According to MACE-MPA-0 (machine-learned potential), O₃PbRu in P6₃mc, #186 has a formation energy of -1.11 eV/atom.

At the PET-OMat-S (machine-learned potential) level, As₃Ba in C2/m, #12 shows a formation energy of -0.60 eV/atom.

At the DFT-PBEsol level, Pt₅Rh₃ in I4/mmm, #139 shows a formation energy of -0.01 eV/atom.

According to DFT-PBEsol, LaLu₇O₂₈Si₈ in P1, #1 has a formation energy of -3.25 eV/atom.

At the DFT-PBEsol level, Co₃Mn₂Si in Cmmm, #65 shows a formation energy of -0.27 eV/atom.

According to MACE-MPA-0 (machine-learned potential), VIn4 in Im-3m has a formation energy of 0.11 eV/atom.

According to DFT (r2SCAN), Au₆Co₂Ga₆Ni in R3, #146 has a formation energy of -0.05 eV/atom.

According to DFT (LDA), a sheet of Nb5Se2 in I4/mmm (1 layer) (remark: doubtful: it includes the strain energy of another functional's geometry) has a formation energy of -0.43 eV/atom.